| Crystal | Case | Functional | Remark | Result |
|---|---|---|---|---|
| Si(100)-(2×1), with one F on each dimer atom | etch step (*Si)2(*SiF)SiF + HF(g) → (*Si)2SiF2 + *SiHF (HF breaking the Si-Si dimer bond; biaxially strained by +2%), 1.23 nm² cell | transition-state theory on HSE06-D3(BJ)//r2SCAN+rVV10 with a ωB97M-V cluster correction | r2SCAN+rVV10 missed its lab check on barriers | log10 of the rate of crossing the barrier in s⁻¹ (from the gas at 1 Torr, per free site, 25 °C) -17.6; log10 of the rate of crossing the barrier in s⁻¹ (from the gas at 1 Torr, per free site, 250 °C) -8.7; log10 of the rate of crossing the barrier in s⁻¹ (from the gas at 1 Torr, per free site, 600 °C) -3.8; log10 of the rate constant of crossing the barrier in s⁻¹ (from the adsorbed state, 25 °C) -12.0; log10 of the rate constant of crossing the barrier in s⁻¹ (from the adsorbed state, 250 °C) -1.5 |
| α-cristobalite SiO2(101) with 4.9 Si-CH3 per nm² | etch step (*O)3Si(CH3) + H2O(g) → (*O)3Si(OH) + CH4(g) (H2O replacing CH3), 1.63 nm² cell | transition-state theory on rev-vdW-DF2//r2SCAN+rVV10 | r2SCAN+rVV10 missed its lab check on barriers | log10 of the rate of crossing the barrier in s⁻¹ (from the gas at 1 Torr, per free site, 25 °C) -29.7; log10 of the rate of crossing the barrier in s⁻¹ (from the gas at 1 Torr, per free site, 250 °C) -16.2; log10 of the rate of crossing the barrier in s⁻¹ (from the gas at 1 Torr, per free site, 600 °C) -8.9; log10 of the rate constant of crossing the barrier in s⁻¹ (from the adsorbed state, 25 °C) -24.2; log10 of the rate constant of crossing the barrier in s⁻¹ (from the adsorbed state, 250 °C) -8.9; log10 of the rate constant of crossing the barrier in s⁻¹ (from the adsorbed state, 600 °C) -0.7 |
| otherwise hydrogen-terminated Si(001) 2x1 surface | reaction Si3H8(g) → Si2H5* + SiH3* (dissociative adsorption; Si2H5 goes to the Si atom and SiH3 to the Ge atom) at neighbouring atoms of two dimers in one row (bare Si and bare Ge), 2.36 nm² cell | transition-state theory on HSE06-D3(BJ)//r2SCAN+rVV10 | r2SCAN+rVV10 missed its lab check on barriers; a lower path may exist | log10 of the rate of crossing the barrier in s⁻¹ (from the gas at 1 Torr, per free site, 400 °C) 3.6; log10 of the rate of crossing the barrier in s⁻¹ (from the gas at 1 Torr, per free site, 600 °C) 2.9; log10 of the rate of crossing the barrier in s⁻¹ (from the gas at 1 Torr, per free site, 800 °C) 2.5; log10 of the rate of crossing the barrier in s⁻¹ (from the gas at 1 Torr, per free site, 1000 °C) 2.3; log10 of the rate constant of crossing the barrier in s⁻¹ (from the adsorbed state, 400 °C) 9.2; log10 of the rate constant of crossing the barrier in s⁻¹ (from the adsorbed state, 600 °C) 9.8 |